Simulation summary

Crystal & Symmetry & Case & Method & Remark & net magnetic moment μ [μ_B/atom] & experimental value \\
\hline
CoPt2Ni & Pmm2, no. 25 & (110) surface, 6.5 Å thin film & PBEsol & - & 0.91 & - \\
VCo3Ni4 & I4/mmm, no. 139 & (100) surface, 8.6 Å thin film & r²SCAN & doubtful & 0.79 & - \\
LiBa2RuO6 & Fm-3m, no. 225 & - & r²SCAN & - & 0.10 & - \\
Zr6Mn7 & R-3m & (10-11) surface, 8.4 Å film & HSE06 & doubtful: the cells may be in different spin or electronic states, so their differences needn't come from the stated change & 1.41 & - \\
Ti3VCo4 & P4/mmm, no. 123 & - & PBEsol & - & 0.51 & - \\
Co2Pt2Ni3 & C2/m, no. 12 & (100) surface, 8.0 Å thin film & HSE12s & - & 1.19 & - \\
Ni2AuCu & P4mm, no. 99 & (110) surface, 7.7 Å thin film & PBEsol & - & 0.27 & - \\
UHg2 & P6/mmm, no. 191 & (10-10) surface, 8.8 Å thin film & r²SCAN & - & 1.32 & - \\
MnZrS3 & P21/m, no. 11 & (100) surface, 13.9 Å thin film & PBEsol+SOC & - & 0.91 & - \\
RhCo5Ni2 & Pmmn, no. 59 & (100) surface, 8.1 Å thin film & HSE06 & doubtful: the cells may be in different spin or electronic states, so their differences needn't come from the stated change & 1.57 & - \\
L12 Fe3Al & Pm-3m, no. 221 & - & LDA & - & 1.66 & Fe3Al (Fm-3m): saturation moment per atom 1.3 μB \\
Fe2PtAu & P4/mmm, no. 123 & (110) surface, 7.6 Å thin film & LDA & - & 1.58 & - \\